DFT results

MgBePb2As4 (I-4) by HSE12s → calculated smallest direct gap 0.418 eV, hole mass (harmonic mean over directions) 0.102 m_e
GaAl4N5 (Immm, No. 71), uniaxial strain ∥ [010]: -1.5% by DFT-r2SCAN → calculated smallest direct gap 4.065 eV